Compound & Space group & System & Functional & Result \\
\hline
TlVF$_2$ & - & (11-20) film, about 10 Å thick (on the ordered crystal's own axes) & PBEsol+DMFT & largest local d moment surviving at long times in the paramagnet 2.986 μ_B; max. d-shell μ$_{inst}$ 3.015 μ_B \\
(1 0 0)-oriented ordered Hg$_{0.5}$Zn$_{0.5}$S surface & Pmn2$_1$, No. 31 & 9.8 Å film & DFT-PBEsol & theoretical energy band gap 1.25 eV \\
Cu2ZrS3 & C2/m & (001) surface, 19.2 Å film & r²SCAN+rVV10 & surface energy σ 0.62 J/m^2 \\
(1 0 0)-oriented VTlCs$_2$Se$_4$ surface & I$\bar{4}$2m, No. 121 & 8.4 Å film & HISS & theoretical energy band gap 2.84 eV \\
(0 1 0)-oriented BiCuO$_2$ surface & C2/m, No. 12 & 9.0 Å film & AM05 & valence band maximum below the vacuum level 4.24 eV \\
(0 1 0)-oriented Ir$_2$Si surface & Pnma, No. 62 & 4.0 Å film & hybrid DFT (HSE06) & theoretical energy band gap 0.00 eV \\
NiTi$_5$Zr$_2$Si$_8$ & Pm, No. 6 & neutral Si vacancy (V$_\text{Si}$) (site 3 of 8), 32-atom cell & DFT-PBEsol & D(E) averaged from about 0.4 eV below to about 0.4 eV above E$_F$ 0.591 states/eV per atom \\
InZnTi$_4$N$_2$ & P$\bar{6}$m2, No. 187 & C-on-N substitution (C$_\text{N}$), 1 in 8 & HSE03 & D(E) averaged from about 0.4 eV below to about 0.4 eV above E$_F$ 0.354 states/eV per atom \\